[r2SCAN+rVV10] bare Si(100), with buckled dimers (p(2×2)), Si atom (in ClH2Si; bonded to 2 H and Cl, and to Si of the surface) of reacted SiH2Cl2 (split into ClH2Si (on Si) and Cl (on Si)), coverage 0.85 per nm² (remark: other products may be lower): Si–H bond length = 1.48 Å, Si–Cl bond length = 2.08 Å, Si–Si_surf bond length = 2.33 Å, height above the topmost non-hydrogen atom of the adsorbate-free surface = 1.9 Å